Calculated properties

According to DFT-LDA, Cd2MgS3TeZn [No. 1] (remark: doubtful: it includes the strain energy of another functional's geometry) has a mixing energy relative to MgCd2ZnTe4 and MgCd2ZnS4 in the I-4 structure of 28.42 meV atom⁻¹.